HSE06@PBE run on Al₂SnWO₈ (Cm) finished: theoretical Eg = 3.8 eV